{"formula": "K6 Mn2 Mo5 O20", "sg": "P1", "xc": "r2SCAN+U", "formation energy [eV per atom]": -2.1}
{"formula": "Mo2TcB2", "sg": "P4/mbm", "xc": "r2SCAN meta-GGA", "crystal density [g/cm^3]": 9.32, "atomization energy per atom [eV per atom]": 6.37, "total density of states (TDOS) at E_F [per eV per atom]": 0.67}
{"formula": "Ca1 O3 Ta1", "sg": "Pnma", "xc": "r2SCAN meta-GGA", "crystal density [g/cm^3]": 7.32, "ΔE vs. competing phases [meV per atom]": 107, "atomization energy per atom [eV per atom]": 6.80, "total density of states (TDOS) at E_F [per eV per atom]": 0.31}
{"formula": "Mn1 O6 Rh1 Y2", "sg": "P2₁/c", "xc": "DFT (PBE)", "formation energy [eV per atom]": -2.4}